Q: What does r2SCAN give for an In atom (bonded to 5 O; 2.96 Å from the defect) at interstitial H (charge +1; as a hydroxyl; nearest metals In at 2.6 Å, In at 2.7 Å, Ga at 2.7 Å, In at 2.8 Å and In at 3.0 Å) in a-In–Ga–Zn–O with cation ratio In:Ga:Zn = 2:1:2 (remark: not checked against measurements; a learned potential made the glass; without the cell's charged background, about 0.2 eV higher per unit of positive charge; with the core hole its sign may differ)?
A: The initial-state In 1s binding energy relative to the average for indium in the defect-free film is -0.11 eV and the initial-state contribution to the In 1s binding energy shift, referenced to the same atom with no defect present is 0.11 eV.

Task: estimate the r2SCAN result for an In atom (bonded to 4 O; 2.95 Å from the defect) at interstitial H (charge -1; as H on metal; nearest metals In at 1.9 Å, In at 2.2 Å, Ga at 2.8 Å, Zn at 2.9 Å and In at 2.9 Å) in a-In–Ga–Zn–O with cation ratio In:Ga:Zn = 3:1:1 (remark: not checked against measurements; a learned potential made the glass; usually not the lowest form at this charge; without the cell's charged background, about 0.2 eV higher per unit of positive charge; with the core hole its sign may differ).
Answer: initial-state In 1s binding energy relative to the average for indium in the defect-free film 0.16 eV and initial-state contribution to the In 1s binding energy shift, referenced to the same atom with no defect present -0.05 eV

Q: What does r2SCAN give for an In atom (bonded to 5 O and 1 H; to 6 O without the defect; 2.09 Å from the defect) at an O vacancy holding one H (charge +1; as H on metal; the missing O was bonded to 2 In, 1 Ga and 1 Zn; nearest metals Ga at 1.9 Å, In at 2.3 Å, Zn at 2.5 Å, In at 2.7 Å and In at 3.9 Å) in a-In–Ga–Zn–O with cation ratio In:Ga:Zn = 4:1:1 (remark: not checked against measurements; a learned potential made the glass; without the cell's charged background, about 0.2 eV higher per unit of positive charge; with the core hole its sign may differ)?
A: The initial-state In 1s binding energy relative to the average for indium in the defect-free film is 0.81 eV and the initial-state contribution to the In 1s binding energy shift, referenced to the same atom with no defect present is 0.38 eV.

Task: estimate the r2SCAN result for an In atom (with a share of the trapped electrons; neighbours O at 2.07, 2.18, 2.34 and 2.47 Å; nearest metal Ga at 2.64 Å; 1.81 Å from the defect) at an O vacancy (charge 0; the missing O was bonded to 1 In, 1 Ga and 1 Zn; nearest metals Ga at 1.5 Å, In at 1.8 Å, Zn at 2.5 Å, Ga at 3.3 Å and Ga at 3.5 Å) in amorphous In-Ga-Zn oxide (In:Ga:Zn = 1:4:1) (remark: not checked against measurements; a learned potential made the glass; with the core hole its sign may differ).
Answer: initial-state In 1s binding energy relative to the average for indium in the defect-free film -0.02 eV and initial-state contribution to the In 1s binding energy shift, referenced to the same atom with no defect present 0.06 eV

Task: estimate the r2SCAN result for an In atom (bonded to 5 O; to 6 O without the defect; 3.34 Å from the defect) at interstitial H (charge -1; as a hydroxyl; nearest metals In at 2.7 Å, In at 2.7 Å, In at 2.9 Å, In at 3.3 Å and In at 3.3 Å) in amorphous indium zinc oxide with an atomic In:Zn ratio of 5:1 (remark: not checked against measurements; a learned potential made the glass; metals trap two of the electrons, and in HSE06 such forms are almost never as stable as charge +1; includes a lasting rearrangement of the glass; without the cell's charged background, about 0.2 eV higher per unit of positive charge; with the core hole its sign may differ).
Answer: initial-state In 1s binding energy relative to the average for indium in the defect-free film -0.51 eV and initial-state contribution to the In 1s binding energy shift, referenced to the same atom with no defect present -0.11 eV

Task: estimate the r2SCAN result for an In atom (bonded to 5 O; 3.84 Å from the defect) at an O vacancy (charge +2; the missing O was bonded to 1 In and 2 Ga; nearest metals Ga at 2.1 Å, Ga at 2.2 Å, In at 2.9 Å, In at 3.3 Å and Ga at 3.4 Å) in amorphous indium gallium oxide with an atomic In:Ga ratio of 1:2 (remark: not checked against measurements; a learned potential made the glass; without the cell's charged background, about 0.2 eV higher per unit of positive charge; with the core hole its sign may differ).
Answer: initial-state In 1s binding energy relative to the average for indium in the defect-free film 0.14 eV and initial-state contribution to the In 1s binding energy shift, referenced to the same atom with no defect present 0.24 eV

Task: estimate the r2SCAN result for an In atom (bonded to 5 O; 2.62 Å from the defect) at an O vacancy (charge +2; the missing O was bonded to 1 In and 2 Ga; nearest metals Ga at 2.4 Å, Ga at 2.6 Å, In at 2.6 Å, In at 3.0 Å and Ga at 3.1 Å) in amorphous indium gallium oxide with an atomic In:Ga ratio of 1:5 (remark: not checked against measurements; a learned potential made the glass; includes a lasting rearrangement of the glass; without the cell's charged background, about 0.2 eV higher per unit of positive charge; with the core hole its sign may differ).
Answer: initial-state In 1s binding energy relative to the average for indium in the defect-free film 0.14 eV and initial-state contribution to the In 1s binding energy shift, referenced to the same atom with no defect present -0.09 eV

Q: What does r2SCAN give for an In atom (bonded to 5 O; 2.47 Å from the defect) at an O vacancy holding two H (charge +2; as one H on metal and a hydroxyl; the missing O was bonded to 2 In and 2 Zn; nearest metals Zn at 1.9 Å, In at 2.1 Å, Zn at 2.6 Å, In at 3.0 Å and In at 3.6 Å) in amorphous indium zinc oxide with an atomic In:Zn ratio of 1:1 (remark: not checked against measurements; a learned potential made the glass; without the cell's charged background, about 0.2 eV higher per unit of positive charge; with the core hole its sign may differ)?
A: The initial-state In 1s binding energy relative to the average for indium in the defect-free film is 0.00 eV and the initial-state contribution to the In 1s binding energy shift, referenced to the same atom with no defect present is 0.17 eV.

Q: What does r2SCAN give for an In atom (with a share of the trapped electrons; neighbours O at 2.13, 2.13 and 2.22 Å; nearest metal Ga at 2.95 Å; 1.57 Å from the defect) at an O vacancy (charge 0; the missing O was bonded to 2 In and 1 Ga; nearest metals In at 1.6 Å, Ga at 1.7 Å, In at 2.4 Å, Zn at 3.3 Å and In at 3.6 Å) in amorphous In-Ga-Zn oxide (In:Ga:Zn = 5:1:6) (remark: not checked against measurements; a learned potential made the glass; it may ionize in a larger cell; with the core hole its sign may differ)?
A: The initial-state In 1s binding energy relative to the average for indium in the defect-free film is 0.32 eV and the initial-state contribution to the In 1s binding energy shift, referenced to the same atom with no defect present is -0.02 eV.

Task: estimate the r2SCAN result for an In atom (bonded to 5 O and 1 H; to 5 O without the defect; 2.29 Å from the defect) at interstitial H (charge -1; as H on metal; nearest metals In at 1.9 Å, In at 2.3 Å, Ga at 3.0 Å, Ga at 3.1 Å and In at 3.2 Å) in amorphous indium gallium oxide with an atomic In:Ga ratio of 2:1 (remark: not checked against measurements; a learned potential made the glass; usually not the lowest form at this charge; without the cell's charged background, about 0.2 eV higher per unit of positive charge; with the core hole its sign may differ).
Answer: initial-state In 1s binding energy relative to the average for indium in the defect-free film 0.35 eV and initial-state contribution to the In 1s binding energy shift, referenced to the same atom with no defect present -0.23 eV

Task: estimate the r2SCAN result for an In atom (bonded to 5 O; 3.73 Å from the defect) at an O vacancy holding two H (charge +2; as one H on metal and a hydroxyl; the missing O was bonded to 2 In, 1 Ga and 1 Zn; nearest metals Zn at 2.0 Å, In at 2.2 Å, In at 2.3 Å, Ga at 2.5 Å and In at 3.4 Å) in a-In–Ga–Zn–O with cation ratio In:Ga:Zn = 1:2:1 (remark: not checked against measurements; a learned potential made the glass; without the cell's charged background, about 0.2 eV higher per unit of positive charge; with the core hole its sign may differ).
Answer: initial-state In 1s binding energy relative to the average for indium in the defect-free film 0.39 eV and initial-state contribution to the In 1s binding energy shift, referenced to the same atom with no defect present -0.05 eV

Q: What does r2SCAN give for an In atom (bonded to 5 O; 3.76 Å from the defect) at interstitial H (charge -1; as H on metal; nearest metals Zn at 1.5 Å, Zn at 1.8 Å, Zn at 1.9 Å, Zn at 2.9 Å and Zn at 3.4 Å) in a-In–Ga–Zn–O with cation ratio In:Ga:Zn = 2:1:3 (remark: not checked against measurements; a learned potential made the glass; usually not the lowest form at this charge; includes a lasting rearrangement of the glass; without the cell's charged background, about 0.2 eV higher per unit of positive charge; with the core hole its sign may differ)?
A: The initial-state In 1s binding energy relative to the average for indium in the defect-free film is -0.22 eV and the initial-state contribution to the In 1s binding energy shift, referenced to the same atom with no defect present is -0.12 eV.

Task: estimate the r2SCAN result for an In atom (bonded to 6 O; 2.62 Å from the defect) at an O vacancy holding two H (charge +2; as one H on metal and a hydroxyl; the missing O was bonded to 1 In and 3 Zn; nearest metals Zn at 1.7 Å, In at 1.9 Å, Zn at 2.2 Å, Zn at 2.7 Å and In at 3.3 Å) in amorphous indium zinc oxide with an atomic In:Zn ratio of 1:2 (remark: not checked against measurements; a learned potential made the glass; without the cell's charged background, about 0.2 eV higher per unit of positive charge; with the core hole its sign may differ).
Answer: initial-state In 1s binding energy relative to the average for indium in the defect-free film -0.09 eV and initial-state contribution to the In 1s binding energy shift, referenced to the same atom with no defect present 0.29 eV

Q: What does r2SCAN give for an In atom (bonded to 5 O and 1 H; to 5 O without the defect; 2.08 Å from the defect) at interstitial H (charge -1; as H on metal; nearest metals Zn at 1.9 Å, Ga at 2.0 Å, In at 2.1 Å, In at 3.1 Å and In at 3.1 Å) in a-In–Ga–Zn–O with cation ratio In:Ga:Zn = 10:1:1 (remark: not checked against measurements; a learned potential made the glass; usually not the lowest form at this charge; without the cell's charged background, about 0.2 eV higher per unit of positive charge; with the core hole its sign may differ)?
A: The initial-state In 1s binding energy relative to the average for indium in the defect-free film is -0.14 eV and the initial-state contribution to the In 1s binding energy shift, referenced to the same atom with no defect present is -0.12 eV.

Task: estimate the r2SCAN result for an In atom (bonded to 6 O; 3.34 Å from the defect) at an O vacancy (charge 0; the missing O was bonded to 4 In; nearest metals In at 2.0 Å, In at 2.0 Å, In at 2.5 Å, In at 2.6 Å and In at 3.3 Å) in amorphous In-Zn oxide (In:Zn = 2:1) (remark: not checked against measurements; a learned potential made the glass; it may ionize in a larger cell; includes a lasting rearrangement of the glass; with the core hole its sign may differ).
Answer: initial-state In 1s binding energy relative to the average for indium in the defect-free film 0.37 eV and initial-state contribution to the In 1s binding energy shift, referenced to the same atom with no defect present 0.15 eV

Q: What does r2SCAN give for an In atom (bonded to 4 O; 3.41 Å from the defect) at an O vacancy with one H 2.5 Å away (charge -1; as H on metal; the missing O was bonded to 2 In, 1 Ga and 1 Zn; the metals nearest to the vacant site are In at 1.6 Å, Ga at 1.7 Å, Zn at 2.3 Å, In at 2.6 Å and In at 3.5 Å) in a-In–Ga–Zn–O with cation ratio In:Ga:Zn = 2:3:1 (remark: not checked against measurements; a learned potential made the glass; metals trap two of the electrons, and in HSE06 such forms are almost never as stable as charge +1; without the cell's charged background, about 0.2 eV higher per unit of positive charge; with the core hole its sign may differ)?
A: The initial-state In 1s binding energy relative to the average for indium in the defect-free film is 0.40 eV and the initial-state contribution to the In 1s binding energy shift, referenced to the same atom with no defect present is -0.11 eV.

Task: estimate the r2SCAN result for an In atom (bonded to 5 O; to 6 O without the defect; 2.42 Å from the defect) at an O vacancy (charge +2; the missing O was bonded to 2 In and 1 Zn; nearest metals Zn at 2.2 Å, In at 2.3 Å, In at 2.4 Å, Zn at 2.7 Å and In at 3.0 Å) in a-In–Ga–Zn–O with cation ratio In:Ga:Zn = 3:1:2 (remark: not checked against measurements; a learned potential made the glass; includes a lasting rearrangement of the glass; without the cell's charged background, about 0.2 eV higher per unit of positive charge; with the core hole its sign may differ).
Answer: initial-state In 1s binding energy relative to the average for indium in the defect-free film 0.35 eV and initial-state contribution to the In 1s binding energy shift, referenced to the same atom with no defect present 0.34 eV

Task: estimate the r2SCAN result for an In atom (bonded to 5 O; to 6 O without the defect; 2.61 Å from the defect) at an O vacancy (charge +2; the missing O was bonded to 4 In; nearest metals In at 2.1 Å, In at 2.2 Å, In at 2.4 Å, In at 2.6 Å and In at 3.5 Å) in amorphous indium gallium oxide with an atomic In:Ga ratio of 3:1 (remark: not checked against measurements; a learned potential made the glass; the structure isn't a minimum in HSE06; without the cell's charged background, about 0.2 eV higher per unit of positive charge; with the core hole its sign may differ).
Answer: initial-state In 1s binding energy relative to the average for indium in the defect-free film 0.63 eV and initial-state contribution to the In 1s binding energy shift, referenced to the same atom with no defect present 0.24 eV

Q: What does r2SCAN give for an In atom (bonded to 6 O; 2.77 Å from the defect) at interstitial H (charge +1; as a hydroxyl; nearest metals Ga at 2.3 Å, Ga at 2.6 Å, In at 2.8 Å, Zn at 2.9 Å and In at 3.0 Å) in amorphous InGaZnO$_{4}$ cooled from the melt at 3 K/ps (remark: not checked against measurements; a learned potential made the glass; includes a lasting rearrangement of the glass; without the cell's charged background, about 0.2 eV higher per unit of positive charge; with the core hole its sign may differ)?
A: The initial-state In 1s binding energy relative to the average for indium in the defect-free film is 0.04 eV and the initial-state contribution to the In 1s binding energy shift, referenced to the same atom with no defect present is 0.29 eV.

Q: What does r2SCAN give for an In atom (bonded to 6 O; 3.59 Å from the defect) at an O vacancy holding one H (charge -1; as H on metal; the missing O was bonded to 4 In; nearest metals In at 1.9 Å, In at 2.2 Å, In at 2.4 Å, In at 2.4 Å and In at 3.4 Å) in amorphous In$_{2}$O$_{3}$ (a-In$_{2}$O$_{3}$) (remark: not checked against measurements; a learned potential made the glass; it may ionize in a larger cell; metals trap two of the electrons, and in HSE06 such forms are almost never as stable as charge +1; includes a lasting rearrangement of the glass; without the cell's charged background, about 0.2 eV higher per unit of positive charge; with the core hole its sign may differ)?
A: The initial-state In 1s binding energy relative to the average for indium in the defect-free film is 0.01 eV and the initial-state contribution to the In 1s binding energy shift, referenced to the same atom with no defect present is 0.20 eV.

Task: estimate the r2SCAN result for an In atom (bonded to 5 O; to 6 O without the defect; 2.45 Å from the defect) at an O vacancy (charge 0; the missing O was bonded to 3 In and 1 Zn; nearest metals In at 2.0 Å, Zn at 2.4 Å, In at 2.5 Å, In at 2.5 Å and In at 3.0 Å) in amorphous In-Ga-Zn oxide (In:Ga:Zn = 1:3:6) (remark: not checked against measurements; a learned potential made the glass; it may ionize in a larger cell; with the core hole its sign may differ).
Answer: initial-state In 1s binding energy relative to the average for indium in the defect-free film 0.11 eV and initial-state contribution to the In 1s binding energy shift, referenced to the same atom with no defect present 0.38 eV

Task: estimate the r2SCAN result for an In atom (bonded to 6 O; 3.95 Å from the defect) at an O vacancy holding one H (charge +1; as H on metal; the missing O was bonded to 1 In, 1 Ga and 1 Zn; nearest metals Ga at 1.8 Å, Zn at 1.9 Å, In at 2.3 Å, Ga at 3.2 Å and Ga at 3.5 Å) in amorphous In-Ga-Zn oxide (In:Ga:Zn = 3:2:1) (remark: not checked against measurements; a learned potential made the glass; without the cell's charged background, about 0.2 eV higher per unit of positive charge; with the core hole its sign may differ).
Answer: initial-state In 1s binding energy relative to the average for indium in the defect-free film 0.23 eV and initial-state contribution to the In 1s binding energy shift, referenced to the same atom with no defect present 0.20 eV

Q: What does r2SCAN give for an In atom (bonded to 5 O; to 4 O without the defect; 3.86 Å from the defect) at an O vacancy holding one H (charge +1; as H on metal; the missing O was bonded to 3 In; nearest metals In at 1.9 Å, In at 2.1 Å, In at 2.3 Å, In at 3.1 Å and Ga at 3.3 Å) in a-In–Ga–Zn–O with cation ratio In:Ga:Zn = 2:1:1 (remark: not checked against measurements; a learned potential made the glass; without the cell's charged background, about 0.2 eV higher per unit of positive charge; with the core hole its sign may differ)?
A: The initial-state In 1s binding energy relative to the average for indium in the defect-free film is 0.37 eV and the initial-state contribution to the In 1s binding energy shift, referenced to the same atom with no defect present is 0.19 eV.

Task: estimate the r2SCAN result for an In atom (bonded to 5 O and 1 H; to 6 O without the defect; 2.14 Å from the defect) at an O vacancy holding one H (charge -1; as H on metal; the missing O was bonded to 3 In and 1 Ga; nearest metals Ga at 1.5 Å, In at 2.4 Å, In at 2.4 Å, In at 2.5 Å and Ga at 3.6 Å) in amorphous In-Ga oxide (In:Ga = 1:1) (remark: not checked against measurements; a learned potential made the glass; it may ionize in a larger cell; metals trap two of the electrons, and in HSE06 such forms are almost never as stable as charge +1; without the cell's charged background, about 0.2 eV higher per unit of positive charge; with the core hole its sign may differ).
Answer: initial-state In 1s binding energy relative to the average for indium in the defect-free film 0.24 eV and initial-state contribution to the In 1s binding energy shift, referenced to the same atom with no defect present 0.03 eV

Q: What does r2SCAN give for an In atom (with a share of the trapped electrons; neighbours O at 2.13, 2.14 and 2.15 Å; nearest metal Zn at 2.50 Å; 3.14 Å from the defect) at interstitial H (charge -1; as a hydroxyl; nearest metals Zn at 2.5 Å, Zn at 2.6 Å, Zn at 2.6 Å, Zn at 2.7 Å and In at 2.7 Å) in amorphous In-Zn oxide (In:Zn = 1:5) (remark: not checked against measurements; a learned potential made the glass; it may ionize in a larger cell; metals trap two of the electrons, and in HSE06 such forms are almost never as stable as charge +1; includes a lasting rearrangement of the glass; without the cell's charged background, about 0.2 eV higher per unit of positive charge; with the core hole its sign may differ)?
A: The initial-state In 1s binding energy relative to the average for indium in the defect-free film is 0.17 eV and the initial-state contribution to the In 1s binding energy shift, referenced to the same atom with no defect present is -0.14 eV.